r2SCAN with HSE06 band edges gives the V_Al defect in BaAl₄S₇ (Pmn2₁) (Wyckoff position 4b at (0.25, 0.18, 0.42)) a zero phonon line (electron capture at charge -2) of 2.37 eV, a relaxation energy (electron capture at charge -2) of 0.52 eV, a mean phonon energy (electron capture at charge -2) of 38 meV, a lower bound on the Huang Rhys factor (electron capture at charge -2) of 13.8, a classical barrier to nonradiative capture (electron capture at charge -2) of 1.63 eV and an emission peak if radiative (electron capture at charge -2) of 1.85 eV.

HSE06 predicts that PtSeS (C2/m) has a calculated layer band gap of 2.10 eV.

r2SCAN with HSE06 band edges gives the Pdᵢ defect in rock salt MgO (defect formation energy minimized over growth conditions) a formation energy with Fermi level in mid gap of 9.73 eV.

r2SCAN gives K_Sn–Y_Sn in tetragonal SnO a lowest energy found relative to the nearest pair (charge 0, 4.94 Å apart) of 0.08 eV.

DD-RSH-CAM gives the V_N defect in GaAl₂N₃ (Cc) (4a (0.37, 0.41, 0.12)) a transition level above valence band (0/-1) of 4.64 eV and a transition level below conduction band (0/-1) of 0.70 eV.

r2SCAN+rVV10 gives a Ge₂SiS₄(110) slab (P2₁/c) (GeS termination above S, from the bulk band edges) an electron affinity of 3.45 eV.

r2SCAN gives Ga at infinite dilution in MnP-type NiSi (Pnma) (remark: it replaces Si; with a chemical potential of -0.31 eV for the replaced atom) a heat of solution from its element of -0.15 eV.

HSE06 predicts that Cu_Zn–V_Zn in wurtzite ZnO (P6₃mc) has a binding energy (positive if they attract) (Cu_Zn(0) + v_Zn(+1) → Cu_Zn–v_Zn(+1)) of 0.38 eV, a binding energy (positive if they attract) (Cu_Zn(0) + v_Zn(0) → Cu_Zn–v_Zn(0)) of 0.35 eV, a binding energy (positive if they attract) (Cu_Zn(0) + v_Zn(-1) → Cu_Zn–v_Zn(-1)) of 0.35 eV and a binding energy (positive if they attract) (Cu_Zn(0) + v_Zn(-2) → Cu_Zn–v_Zn(-2)) of 0.27 eV.

r2SCAN gives the (210) surface of LiSbF4 (P213) (ending in F over Sb) an outer atoms move out from slab middle (F) of -1.37 Å.

r2SCAN gives a L12 HfAl₃(110) slab (half a plane of Al termination above HfAl) a surface energy of 1.54 J/m².

r2SCAN gives an Y₂Ni₂Au(110) slab (Cmmm) (Y termination above Ni) a work function of 3.00 eV.

r2SCAN predicts that the neutral V_Ca defect in Ca₂Ir₃Al₉ (Cmcm) (Ca-rich) has a unrelaxed formation energy of 2.98 eV and a change of net moment of 0.0 μB.

HSE06 gives the V_S defect in Cu₆Zn₃As₄S₁₂ (R3) (Wyckoff position 9b at (0.19, 0.13, 0.75)) (remark: further charges may be stable) a transition level above valence band (+1/0) of 0.46 eV and a transition level below conduction band (+1/0) of 1.18 eV.

r2SCAN with HSE06 band edges predicts that N on O's site in Y2(CO3)3 (I213) (site 24c at 0.0 0.37 0.27) has a transition level above valence band (+3/+2) of 0.23 eV, a transition level below conduction band (+3/+2) of 7.50 eV, a transition level above valence band (+2/+1) of 1.61 eV, a transition level below conduction band (+2/+1) of 6.11 eV, a transition level above valence band (+1/0) of 2.46 eV and a transition level below conduction band (+1/0) of 5.27 eV.

r2SCAN+rVV10 gives La₂GeBrCl (P3m1) an exfoliation energy of 14.2 meV/Å², an exfoliation energy of 48 meV/atom, a layer step in vacuum level of 0.32 eV and a layer thickness between outermost nuclei of 6.76 Å.

HSE06 predicts that an Ag₂HgSnS₄(110) slab (I-42m) (half a plane of Ag termination above S, from the bulk band edges) has an ionization potential of 6.78 eV.